Computed values

r2SCAN+rVV10 predicts that the reaction O-H* + HfCpCl3 → O-HfCl3* + CpH (HfCpCl3 = trichloro(cyclopentadienyl)hafnium) at a full inhibitor layer of acetic acid (bound by AcOH + OH* → C2H3O2* + H2O; 6.7 per nm²), less one molecule per cell, on amorphous HfO2 with 6.7 OH per nm² (1.19 nm² cell) (remark: not checked against measurements; a surface atom is drawn up, over an unknown barrier; one patch of a glass that a learned potential made) has a reaction energy (from the separated reactants to the adsorbed products) of -0.48 eV and a reaction energy (from the separated reactants to the separated products) of -0.07 eV.
rev-vdW-DF2//r2SCAN+rVV10 predicts that the reaction MoOF4 → MoF4* + O* at a full inhibitor layer of butanethiol (bound by BuSH → C4H9S* + ½ H2; 6.1 per nm²) on clean W(110) surface (A = 1.48 nm² per cell) (remark: not checked against measurements; from a constrained structure, not a true saddle; the inhibitors move aside, over an unknown barrier; the top may be a constrained point on the way into the layer) has a transition-state energy (relative to the separated reactants) of 1.00 eV and a shift of the transition-state energy by the inhibitor (inhibited less uninhibited surface, each at its best site) of 4.59 eV.
optB88-vdW//r2SCAN+rVV10 gives the reaction [C2H5S2]* + MoCl5 → Cl* + [C2H5S2]MoCl4* at a full inhibitor layer of 1,2-ethanedithiol (bound by ethanedithiol → C2H5S2* + ½ H2; 3.4 per nm²) on pristine TiN(100) (A = 1.78 nm² per cell) (remark: not checked against measurements; the reference layer relaxed to a lower form) a transition-state energy (relative to the separated reactants) of -0.98 eV and a reaction energy (from the separated reactants to the adsorbed products) of -1.67 eV.
rev-vdW-DF2//r2SCAN+rVV10 gives the reaction Ru(EtCp)(dmpd) → C14H19Ru* + H* (by C-H scission; Ru(EtCp)(dmpd) = (2,4-dimethylpentadienyl)(ethylcyclopentadienyl)ruthenium) at a full inhibitor layer of ethanol (bound by EtOH → C2H5O* + ½ H2; 5.7 per nm²) on bare Ru(0001) (1.57 nm² cell) (remark: not checked against measurements; an unconfirmed saddle; the inhibitors move aside, over an unknown barrier) a transition-state energy (relative to the separated reactants) of 1.39 eV, an activation barrier (from the adsorbed state) of 1.91 eV and a shift of the transition-state energy by the inhibitor (inhibited less uninhibited surface, each at its best site) of 2.55 eV.
transition-state theory on HSE06-D3(BJ)//r2SCAN+rVV10 predicts that the reaction F* + MoOCl4 → Cl* + MoOFCl3 on a-SiO₂ with 4.1 F/nm² (A = 1.45 nm², P = 10 Pa) (remark: r2SCAN+rVV10 missed its lab check on sticking probabilities; a higher saddle may lie on the way; one patch of a glass that a learned potential made; the slab has a lower form) has a log10 of the net rate per site in s⁻¹, ignoring competing reactions (150 °C) of -8.7, a log10 of the net rate per site in s⁻¹, ignoring competing reactions (250 °C) of -7.2, a log10 of the net rate per site in s⁻¹, ignoring competing reactions (350 °C) of -6.2 and a log10 of the net rate per site in s⁻¹, ignoring competing reactions (450 °C) of -5.4.
rev-vdW-DF2//r2SCAN+rVV10 predicts that the reaction O-H* + Zr(NMe2)4 → O-Zr(NMe2)3* + HNMe2 (Zr(NMe2)4 = tetrakis(dimethylamido)zirconium) on disordered RuO2 layer on Ru(0001), with 3.8 OH per nm² (a model of ruthenium's native oxide) (1.57 nm² cell) (remark: not checked against measurements; its electronic state is in doubt; one patch of a glass that a learned potential made) has a reaction energy (from the separated reactants to the adsorbed products) of -3.35 eV, a reaction energy (from the separated reactants to the separated products) of -2.11 eV, a reaction energy (from the separated reactants to the separated products, with the surface annealed) of -2.18 eV and a desorption energy of the gaseous product of 1.24 eV.
r2SCAN+rVV10 gives the reaction HfCl4 → HfCl3* + Cl* at a full inhibitor layer of butanoic acid (bound by nPrCOOH → C4H7O2* + ½ H2; 6.1 per nm²), less one molecule per cell, on clean Cu(111) surface (A = 1.48 nm² per cell) (remark: the inhibitors move aside, over an unknown barrier) a reacting Hf-Cl distance at the transition state of 3.08 Å, a reacting Hf-Cu distance at the transition state of 2.99 Å and a reacting Cl-Cu distance at the transition state of 2.31 Å.
RPBE//r2SCAN+rVV10 predicts that the reaction C5H13O2Si* + H2 → C5H14O2Si + H* at a full inhibitor layer of trimethoxy(propyl)silane (bound by Si(nPr)(OMe)3 → SiC5H13O2* + CH2O* + ½ H2; 2.0 per nm²) on clean Mo(110) surface (A = 1.54 nm² per cell) (remark: r2SCAN+rVV10 missed its lab check on layers' densities and losses; a lower path may exist; an unconfirmed saddle; the saddle may be that of another motion) has an activation barrier (from the adsorbed state) of 1.13 eV and a transition-state energy (relative to the separated reactants) of 1.16 eV.
rev-vdW-DF2//r2SCAN+rVV10 predicts that the reaction MoCl5 → MoCl4* + Cl* at a full inhibitor layer of acetic acid (bound by AcOH + OH* → C2H3O2* + H2O; 4.1 per nm²), less one molecule per cell, on OH-terminated a-MoO₃ (4.1 OH/nm²) as a model for molybdenum native oxide (A = 1.46 nm² per cell) (remark: not checked against measurements; from a constrained structure, not a true saddle; may be too low, as electrons probably enter the slab's coarsely sampled conduction band; one patch of a glass that a learned potential made; the reference layer relaxed to a lower form) has an activation barrier (from the adsorbed state) of 0.34 eV.
r2SCAN+rVV10 gives the reaction MoOF3* + H2 → MoHF3(OH)* on a-Ta₂O₅ (4.7 OH/nm²) bearing O-MoOF₃* from O-H* + MoOF₄ → O-MoOF₃* + HF (A = 1.27 nm² per cell) (remark: not checked against measurements; one patch of a glass that a learned potential made; the precursor's own reaction is doubtful; the slab has a lower form) an activation barrier (from the adsorbed state) of 2.25 eV, a transition-state energy (relative to the separated reactants) of 2.19 eV and a reaction energy (from the separated reactants to the adsorbed products) of 1.08 eV.
r2SCAN+rVV10 predicts that the reaction [C6H6N]* + Ru(tmm)(CO)3 → [C6H6N]Ru(tmm)(CO)2* + CO (Ru(tmm)(CO)3 = tricarbonyl(trimethylenemethane)ruthenium) at a full inhibitor layer of aniline (bound by aniline → C6H6N* + H*; 2.7 per nm²), less one molecule per cell, on amorphous Al₂O₃ with no terminating surface groups (A = 1.11 nm² per cell) (remark: not checked against measurements; from a constrained structure, not a true saddle; one patch of a glass that a learned potential made) has a transition-state energy (relative to the separated reactants) of 1.72 eV and an activation barrier (from the adsorbed state) of 2.70 eV.
ωB97M-V//r2SCAN+rVV10 gives the reaction Ru(C5H5)(CO)2* + H2 → RuH(C5H5)(CO)2* + H* (with that H on an atom that held the fragment) on amorphous TiO2 with 4.1 OH per nm², carrying the product of O-H* + RuCpEt(CO)2 → O-Ru(C5H5)(CO)2* + C2H6 (1.46 nm² cell) (remark: not checked against measurements; a product has no bond to the surface, and might desorb; one patch of a glass that a learned potential made; other bonds change too) a reaction energy (from the separated reactants to the adsorbed products) of -0.68 eV.